formula & symmetry & case & functional & remark & result \\
\hline
gaseous CNMe⁻ & - & doublet, in loosely held pieces, anion of: methyl isocyanide & ωB97X-D3(BJ) & the ion is at best metastable & shortest C-N distance 1.170 Å; shortest C-H distance 1.084 Å \\
ZrN & Fm-3m, #225 & bound C–vacancy pair, with the vacancy on the Zr site,, 1 N neighboring C, with off-lattice displacement of host N & r2SCAN & - & shortest C-N distance 1.33 Å; distance of C from the nearest ideal N site (a vacated one) 0.38 Å; distance of C from the nearest vacated Zr site 2.7 Å \\